Task: estimate the r²SCAN result for La2PdZn4Ge3 in P-4m2, no. 115.
Answer: average Bader volume of La 22.5 Å^3, average Bader volume of Pd 21.2 Å^3, average Bader volume of Zn 15.2 Å^3 and average Bader volume of Ge 22.3 Å^3

Q: What does r²SCAN+SOC give for K4Mg3F10 in I4/mmm?
A: The valence-band spin splitting Δv is 0.00 meV, the valence-band spin-splitting coefficient α is 0.00 eV Å, the conduction band spin-splitting energy is 0.00 meV and the conduction-band spin-splitting coefficient α is 0.00 eV Å.

Task: estimate the r²SCAN+rVV10 result for Ba2Ni2Ge in R-3m, no. 166.
Answer: average Bader volume of Ba 39.7 Å^3, average Bader volume of Ni 16.2 Å^3 and average Bader volume of Ge 20.3 Å^3

Q: What does r²SCAN+U give for Co3OF5 in P-1, no. 2?
A: The 3d-projected electron count per Co site in the occupied bands is 7.0, the occupied Co 3d band center relative to the valence band maximum is -3.05 eV, the 2p-projected electron count per O site in the occupied bands is 5.0, the occupied O 2p band center relative to the valence band maximum is -2.89 eV, the 2p-projected electron count per F site in the occupied bands is 5.7 and the occupied F 2p band center relative to the valence band maximum is -4.46 eV.